DFT results

Task: estimate the HSE06 result for the neutral V_{Al} defect in Cu₅AlP (P4/mmm) (28-atom cell).
Answer: density of states within about 0.4 eV of the Fermi level 0.236 states/eV per atom

Task: estimate the HSE06 result for Ti₄InSiC₂(112̄0) (P6̄m2) (6.1 Å film) (remark: doubtful: it includes the strain energy of another functional's geometry).
Answer: surface energy 2.44 J/m²

Q: What does EAM (force field) give for MoW₂Pt₁₂ (I4/m)?
A: The bulk modulus is 228 GPa.

Task: estimate the PET-OMAD-S (machine-learned potential) result for Y₅HfN₆(010) (C2/m) (15.2 Å film).
Answer: surface energy 2.03 J/m²